Q: What does r2SCAN+D4 give for 1T-titanium disulfide?
A: The calculated direct band gap is 0.63 eV.

Task: estimate the HSE06 result for LiCoSe2 [P-3m1, #164].
Answer: calculated direct band gap 1.74 eV